First-principles data

r2SCAN gives CaMgCo3O8 (Cm) a largest spin moment on one atom of 0.736 μB and an energy of mixing from Ca2Co3O8 and Mg2Co3O8 in the C2/m structure of 21.96 meV/atom. SCAN+rVV10 gives NaIBr₂(11-20) surface (P6₃/mmc) (11.5 Å thin film) (remark: doubtful: it includes the strain energy of another functional's geometry) a surface energy of 0.2 J/m2. r2SCAN predicts that the (001) surface of NbMn4P2 (P42/mnm) (5.4 Å film) has a work function of 4.5 eV. vdW-DF-cx predicts that Pb_Sb in SrCaSb (I4/mmm) (1-in-10 replacement) has a net spin moment of the cell of 1.001 μB and a largest spin moment on one atom of 0.026 μB.